First-principles data

We ran PBEsol + Landauer transport on interstitial-site C at the 22° asymmetric boundary joining (10 9̄ 1̄ 7) and (5 1̄1 6 7) grain surfaces in Ru (hcp) (site ranked 63 of 101 from the most stable by a learned potential, 0.84 solute atoms per nm²) (remark: the same calculation in r2SCAN missed its lab check on pure metals' clean boundaries) and found that its change in specific resistance relative to the clean grain boundary is -0.002 fΩ m², its area-specific resistance is 0.666 fΩ m², its mean reflection coefficient for electrons arriving from the (10 9̄ 1̄ 7) grain is 50.7 %, its mean reflection coefficient for electrons arriving from the (5 1̄1 6 7) grain is 51.9 % and its area-normalised Landauer conductance, G/A is 0.7702 ×10¹⁵ S/m². When Sn at the Σ9 (114)[11̄0] symmetric tilt grain boundary in bcc Mo (substituting for Mo, 4.75 solute atoms per nm²) is calculated with PBEsol + Landauer transport (remark: the same calculation in r2SCAN missed its lab check on pure metals' clean boundaries; may not be converged), the change in specific resistance relative to the clean grain boundary is 0.281 fΩ m², the area-specific resistance is 1.12 fΩ m², the mean electron reflectivity is 58.6 % and the area-normalised Landauer conductance, G/A is 0.5235 ×10¹⁵ S/m². When P solute at the fcc Cu Σ5 (001) twist boundary (substituting for Cu, 1.56 solute atoms per nm²) is calculated with LAK + Landauer transport (remark: the same calculation in r2SCAN missed its lab check on pure metals' clean boundaries; the solute changed the boundary's structure; may not be converged), the change in specific resistance relative to the clean grain boundary is 0.163 fΩ m², the area-specific resistance is 0.319 fΩ m², the mean electron reflectivity is 26.0 % and the area-normalised Landauer conductance, G/A is 0.8165 ×10¹⁵ S/m². We ran LAK + Landauer transport on Cu_Ru substitution at the Σ3 (111)[11̄0] STGB in CsCl-type RuAl (6.49 solute atoms per nm²) (remark: the same calculation in r2SCAN missed its lab check on pure metals' clean boundaries; the solute hardly binds there; the solute's site lies off the boundary plane; may not be converged) and found that its change in specific resistance relative to the clean grain boundary is -0.31 fΩ m², its area-specific resistance is 1.22 fΩ m², its mean electron reflectivity is 62.8 % and its area-normalised Landauer conductance, G/A is 0.5157 ×10¹⁵ S/m².